Simulation summary

## LiLaCdP2 (Pmmm)
DFT-r2SCAN results
unit-cell parameter a: 4.037 Å
b lattice parameter: 4.167 Å
unit-cell parameter c: 5.934 Å

## (010)-oriented Li3Mg2 surface (C2/m, #12), 9.6 Å film
DFT-PBE results
E_vac − EF: 3.31 eV

## TiMoSi4 (P2/c, #13)
DFT-PBE results
calculated bandgap: 0.00 eV

## B2 MgSc (Pm-3m, #221), neutral missing Mg atom (v_Mg), 32-atom cell
DFT-PBEsol results
density of states within about 0.4 eV of the Fermi energy: 1.181 states/eV per atom

## TiMoN2 (P-6m2)
MACE-MPA-0 (machine-learned potential) results
ΔHf: -0.97 eV atom⁻¹

## BiSbSe2Te (C2/m)
PBE+D3(BJ) results
remark: doubtful: the gap is so narrow that the bands may be inverted
me*: 0.11 m_e

## Mg3Zn2O5 (C2/m), (100) surface, 4.3 Å film
DFT-PBEsol results
surface energy σ: 2.58 J m⁻²

## LaGe2NbO8 (I-4m2, #119)
DFT-PBEsol results
elastic stiffness coefficient c44: 52.44 GPa
Γ-point frequency of the computational cell's topmost phonon branch: 857.0 cm⁻¹
VRH Poisson's ratio: 0.338
vL (polycrystal): 6.836 km/s
transverse acoustic velocity vT in polycrystalline form: 3.382 km/s
ΘD (elastic): 485.3 K

## (100)-oriented Nb2S5 surface (C2, #5), 19.5 Å film
optB86b-vdW results
E_vac − E_CBM: 5.76 eV

## TaNbC (P3m1, #156), neutral O interstitial (O_i), 27-atom cell
DFT-PBEsol results
density of states within about 0.4 eV of the Fermi energy: 0.406 states/eV per atom

## (0001)-oriented Mn3Sn surface (P6_3/mmc, #194), 4.3 Å film
DFT-PBE results
E_vac − EF: 4.30 eV

## ordered GaTe0.5Se0.5 (P6_3mc, #186), 2D form, 4 layers
r2SCAN+D3(BJ) results
remark: doubtful
ionisation energy: 4.33 eV